Simulation summary

Q: What does r²SCAN+rVV10 on rev-vdW-DF2 geometries give for an ordered monolayer of the phosphonic acid C10H6F17O3P (R-PO(OH)2 → RPO3H* + H*, R = 1H,1H,2H,2H-perfluorodecyl, H* on a surface anion) on bare tetragonal SrTiO3(001), TiO2-ended (3.3 molecules/nm², 1 per cell) (remark: not checked against measurements)?
A: The reaction energy per molecule (from the uncoated surface and the gas, negative if favourable) is -4.22 eV.

Q: What does rev-vdW-DF2 give for an ordered monolayer of the alcohol C10H5F17O (R-OH → RO* + ½ H2, R = 1H,1H,2H,2H-perfluorodecyl) on bare Co(0001) (3.17 molecules per nm², 1 per cell) (remark: not checked against measurements)?
A: The reaction energy per molecule (from the uncoated surface and the gas, negative if favourable) is -1.38 eV, the reaction energy per area (from the uncoated surface and the gas, negative if favourable) is -4.4 eV/nm² and the work function of the uncoated surface is 5.23 eV.

Q: What does rev-vdW-DF2 give for an ordered monolayer of the carboxylic acid C7H5F9O2 (R-COOH → RCOO* + H*, R = 1H,1H,2H,2H-perfluorohexyl, H* on a surface anion) on bare anatase TiO2(101) (2.58 molecules per nm², 1 per cell) (remark: not checked against measurements)?
A: The reaction energy per molecule (from the uncoated surface and the gas, negative if favourable) is -1.76 eV and the reaction energy per area (from the uncoated surface and the gas, negative if favourable) is -4.5 eV/nm².

Q: What does rev-vdW-DF2 give for an ordered monolayer of the carboxylic acid C7H5F9O2 (R-COOH → RCOO* + H*, R = 1H,1H,2H,2H-perfluorohexyl, H* on a surface anion) on unpassivated (110) face of rutile-structured SnO2 (1.86 molecules/nm², 2 per cell) (remark: not checked against measurements; sensitive to the slab's thickness)?
A: The reaction energy per molecule (from the uncoated surface and the gas, negative if favourable) is -3.03 eV and the reaction energy per area (from the uncoated surface and the gas, negative if favourable) is -5.7 eV/nm².

Task: estimate the optB88-vdW on rev-vdW-DF2 geometries result for an ordered monolayer of the alkyne C20H38 (Si-H* + R-C≡CH → Si-CH=CHR*, R = octadecyl) on H–Si(110) (one H on each surface Si) (4.79 molecules/nm², 2 per cell) (remark: not checked against measurements).
Answer: reaction energy per molecule (from the uncoated surface and the gas, negative if favourable) -4.08 eV

Task: estimate the optB88-vdW on rev-vdW-DF2 geometries result for an ordered monolayer of the thiol C4H10S (R-SH → RS* + ½ H2, R = butyl) on bare β-Mo2N(001) (3.69 molecules per nm², 2 per cell) (remark: not checked against measurements; r2SCAN+rVV10's magnetism here may be an artefact; the uncoated surface has a lower, rebuilt form).
Answer: reaction energy per molecule (from the uncoated surface and the gas, negative if favourable) -2.47 eV

Task: estimate the rev-vdW-DF2 result for an ordered monolayer of the sulfonic acid C4H10O3S (R-SO3H → RSO3* + H*, R = butyl, H* on a surface anion) on bare AlN(10-10) (3.24 molecules per nm², 1 per cell) (remark: not checked against measurements).
Answer: reaction energy per molecule (from the uncoated surface and the gas, negative if favourable) -5.24 eV and reaction energy per area (from the uncoated surface and the gas, negative if favourable) -17.0 eV/nm²

Q: What does BEEF-vdW on rev-vdW-DF2 geometries give for an ordered monolayer of the carboxylic acid C9H18O2 (R-COOH → RCOO* + ½ H2, R = octyl) on bare Ti(0001) (3.85 molecules per nm², 2 per cell) (remark: not checked against measurements; r2SCAN+rVV10's magnetism here may be an artefact; a carboxylate has bent over, and binds through its carbon too; without spin, though the layer may be magnetic)?
A: The reaction energy per molecule (from the uncoated surface and the gas, negative if favourable) is -4.88 eV.